First-principles data

Compound	Symmetry	System	Theory	E<sub>ad</sub> of S using r²SCAN [eV]
D019 Fe<sub>3</sub>Ga	P6<sub>3</sub>/mmc	(0001)-oriented surface, slab: large	r2SCAN	-2.01
NbNi<sub>4</sub>	I4/m	(121)-oriented surface, slab: large	r2SCAN	-2.70
La<sub>2</sub>MgSi<sub>2</sub>	P4/mbm	(001)-oriented surface, slab: large	r2SCAN	-4.17
YMgCu<sub>4</sub>	F-43m	-	r2SCAN	-3.25
NpGe<sub>3</sub>	Pm-3m	(111)-oriented surface	r2SCAN	-0.80